WNBr3 in P-421m, no. 113 was studied in r2SCAN+rVV10, where its bulk modulus K equals 19 GPa.
Within r2SCAN, BaO in R3m, no. 160 is found to have a bulk modulus K of 74 GPa. In the lab, BaO (Fm-3m) shows a bulk modulus of 70.7 GPa (298 K, adiabatic).
Within PBE, VS in P-6m2 is found to have a bulk modulus K of 168 GPa.
Within r2SCAN+U, NaMnCrF6 in P321 is found to have a bulk modulus K of 74 GPa.
Within r2SCAN, YbAlSi in P-6m2, no. 187 is found to have a bulk modulus K of 68 GPa.
CsLuS2 in P63/mmc, no. 194 was studied in r2SCAN, where its bulk modulus K equals 47 GPa.
Within r2SCAN, K2BiAuO4 in P-1, no. 2 is found to have a bulk modulus K of 32 GPa.
Pd2ZrGa in P63/mmc, no. 194 was studied in PBE, where its bulk modulus K equals 146 GPa.
Within PBE, Hf2Ni in Fddd, no. 70 is found to have a bulk modulus K of 133 GPa.
Within r2SCAN, Li7Pb2 in P-3m1, no. 164 is found to have a bulk modulus K of 26 GPa.
Within r2SCAN, ZrAl4C4 in R3m, no. 160 is found to have a bulk modulus K of 183 GPa.
Lu2PtIn8 in P4/mmm, no. 123 (NM calculation) was studied in r2SCAN, where its bulk modulus K equals 72 GPa.
LuPtAuIn in F-43m, no. 216 was studied in PBE, where its bulk modulus K equals 111 GPa.
Within r2SCAN+rVV10, LaHTe in P-6m2, no. 187 is found to have a bulk modulus K of 66 GPa.
Tl2U2O7 in C2/m was studied in r2SCAN, where its bulk modulus K equals 50 GPa.
PrCo2Ge2 in I4/mmm, no. 139 was studied in PBE, where its bulk modulus K equals 112 GPa.
Os4Pt in P63/mmc, no. 194 was studied in r2SCAN, where its bulk modulus K equals 386 GPa.
Within r2SCAN, TiCuAl in P63/mmc, no. 194 is found to have a bulk modulus K of 130 GPa.
Within r2SCAN, U2Si in P6/mmm is found to have a bulk modulus K of 153 GPa.
ScPt2 in Fd-3m was studied in r2SCAN, where its bulk modulus K equals 197 GPa.
HfBeSi in P63/mmc was studied in PBE, where its bulk modulus K equals 146 GPa.
Tb2Ni2Al in Immm, no. 71 was studied in r2SCAN, where its bulk modulus K equals 97 GPa.
Within r2SCAN, VMo3Ni2B4 in Amm2, no. 38 is found to have a bulk modulus K of 304 GPa.
Within r2SCAN, KSrRh4As4 in P4/mmm, no. 123 is found to have a bulk modulus K of 62 GPa.
Sc2SnF8 in Immm, no. 71 was studied in r2SCAN+rVV10, where its bulk modulus K equals 50 GPa.
Within PBE, Ba2AlTaO6 in Fm-3m is found to have a bulk modulus K of 160 GPa.
HeCdV2O6 in C2/m, no. 12 was studied in r2SCAN+rVV10, where its bulk modulus K equals 45 GPa.
Within r2SCAN, RbNa2Mo3As3 in P21/m, no. 11 (NM calculation) is found to have a bulk modulus K of 37 GPa.
LaScNiP2 in P63mc was studied in r2SCAN, where its bulk modulus K equals 111 GPa.
Within r2SCAN, MgB2O4 in I-4, no. 82 is found to have a bulk modulus K of 179 GPa.
Ca2(CN2)Cl2 in C2/m, no. 12 was studied in r2SCAN, where its bulk modulus K equals 54 GPa.
Within r2SCAN, MgNi4Si in Cmmm, no. 65 is found to have a bulk modulus K of 167 GPa.